First-principles data

Task: estimate the DFT (PBEsol) result for B4 magnesium oxide (+1.6% [11-20] uniaxial strain).
Answer: minimum optical phonon frequency ω_min at the Γ point (imaginary modes negative) 207.6 1/cm and orientationally averaged electronic relative permittivity εr,∞ 3.018
Experimentally, unstrained MgO (rocksalt, Fm-3m) has an electronic permittivity of 2.94.